DFT results

Task: estimate the r2SCAN+rVV10 result for Be2 C1 N2 V2 (R-3m).
Answer: E_form -0.95 eV atom⁻¹

Task: estimate the r²SCAN result for CrRu (Cmcm).
Answer: net magnetic moment μ 0.00 μ_B/atom

Task: estimate the a study of an altermagnet's splitting in HSE06 (with r2SCAN's k-mesh correction) result for Cu2 F1 O4 P1 (Fddd) (remark: from a coarse k-mesh).
Answer: mean altermagnetic spin-splitting energy calculated with the HSE06 hybrid functional 0.068 eV

Q: What does r²SCAN give for Hf5Ga4Pb (Cmcm)?
A: The net magnetic moment μ is 0.00 μ_B/atom.

Task: estimate the r2SCAN+rVV10 result for Al1 Mn2 Na1 O6 (C2/m) (remark: the magnetic order is undecided).
Answer: maximum local magnetic moment 2.52 μB, magnetic polarization J 0.68 T and E(lowest non-FM order) − E(FM) 0.0 meV per magnetic atom

Task: estimate the HSE result for I6 Rb2 Si1 (P63mc).
Answer: computed E_g^dir 1.07 eV

Task: estimate the r2SCAN+D4 result for H1 Hf1 N1 O1 (Pnma).
Answer: computed electronic band gap 3.42 eV

Task: estimate the r²SCAN result for Al1 F1 O4 Sr3 (I4/mcm).
Answer: cell volume per atom 14.1 Å³/atom

Q: What does HSE give for Co1 F6 Pt1 (R-3)?
A: The computed E_g^dir is 3.78 eV and the mass per unit volume is 5.86 g/cm^3.
When it is measured, the density is 6.09 g/cm³ (LiSbF6 type, powder).

Q: What does HSE give for alpha-TiBr3?
A: The computed electronic band gap is 2.56 eV.

Task: estimate the r²SCAN result for Be2 Ni1 Ti1 (R-3m).
Answer: cell volume per atom 10.8 Å³/atom

Task: estimate the r2SCAN+U result for Cr2VWO8 (Immm).
Answer: net magnetic moment μ 0.58 μ_B/atom

Task: estimate the r2SCAN+rVV10 result for Cl4 Ga1 K1 (I-4).
Answer: net magnetic moment μ 0.00 μ_B/atom

Task: estimate the GGA-PBE result for AcIr2BeB (Fdd2).
Answer: mass per unit volume 12.45 g/cm^3, E_hull (compound itself excluded from the hull) -54 meV per atom, cohesive energy per atom 6.33 eV atom⁻¹ and D(E_F) 0.24 per eV per atom

Task: estimate the GGA-PBE result for TiNb3O6 (R-3).
Answer: net magnetic moment μ 0.00 μ_B/atom

Q: What does r²SCAN give for Fe1 Li1 Ni2 Sb2 (I-42d)?
A: The E_form is -0.28 eV atom⁻¹.

Q: What does r2SCAN+rVV10 give for TlAgZr2Se5 (P21/m)?
A: The E_form is -1.13 eV atom⁻¹.

Task: estimate the r²SCAN result for Au2 La1 (P-62m) (NM calculation).
Answer: G-modulus 23 GPa and elastic modulus 63 GPa

Task: estimate the r2SCAN+rVV10 result for LiAlI4 (P-42c).
Answer: cell volume per atom 38.5 Å³/atom

Q: What does r2SCAN+rVV10 give for Br3 K1 Ni1 (I4/mcm)?
A: The mass per unit volume is 4.38 g/cm^3, the E_hull (compound itself excluded from the hull) is 56 meV per atom and the cohesive energy per atom is 3.21 eV atom⁻¹.

Task: estimate the GGA-PBE result for L21 Cu2TiIn.
Answer: bulk elastic modulus 120 GPa

Task: estimate the r²SCAN result for C1 Re3 (P-3m1).
Answer: net magnetic moment μ 0.00 μ_B/atom

Q: What does r²SCAN give for Cl1 La1 S1 (Pnma)?
A: The mass per unit volume is 4.56 g/cm^3, the E_hull (compound itself excluded from the hull) is 31 meV per atom and the cohesive energy per atom is 5.35 eV atom⁻¹.
When Cl1 La1 S1 (orthorhombic, α-CeSI type, Pbca) is measured, the density is 4.16 g/cm³ (X-ray density, X-ray powder diffraction).

Q: What does r²SCAN give for Ca1 O6 Te1 Ti1 (Pc)?
A: The E_form is -2.34 eV atom⁻¹.